1. cadmium zinc telluride (CdZn2Te3) [C222_1]: revPBE+D3 bulk modulus B_0 47 GPa
2. BeGeCTe [I2_12_12_1]: PET-MAD-S 1.6 (machine-learned potential) bulk modulus B_0 95 GPa
3. cubic strontium magnesium molybdate: MACE-MPA-0 (machine-learned potential) bulk modulus B_0 131 GPa
4. K6MnCl8 [Fm-3m]: PET-OMat-S (machine-learned potential) bulk modulus B_0 16 GPa
5. ordered GaP0.6Sb0.4 [R3m]: PET-OMat-S (machine-learned potential) bulk modulus B_0 57 GPa
6. Y2ScGaN4 [P2/m]: r2SCAN bulk modulus B_0 180 GPa
7. Hf3GeO8 [P2/m]: PBE bulk modulus B_0 205 GPa
8. zinc iron hafnium oxide (ZnFe2HfO6) [R3]: PET-OMat-S (machine-learned potential) bulk modulus B_0 170 GPa
9. Fe6CoPt intermetallic [P4/mmm]: PET-OMat-S (machine-learned potential) bulk modulus B_0 166 GPa
10. AuZn3 intermetallic [Pm-3m]: PET-OMAD-S (machine-learned potential) bulk modulus B_0 121 GPa
11. ordered Zr0.5Ti0.5N [P4/mmm]: PBE bulk modulus B_0 256 GPa
12. Cd4Mg4S5Se3 [R3m]: PET-OMat-S (machine-learned potential) bulk modulus B_0 50 GPa
13. Ni3Ga intermetallic [Pm-3m]: MACE-MPA-0 (machine-learned potential) bulk modulus B_0 167 GPa
14. BaCrO3 [Pm-3m], on the lattice of BaMoO3: PBEsol bulk modulus B_0 114 GPa
15. L12 MnPt3 [Pm-3m]: r2SCAN bulk modulus B_0 229 GPa
16. Pb2CGe [P-4m2]: MACE-MPA-0 (machine-learned potential) bulk modulus B_0 55 GPa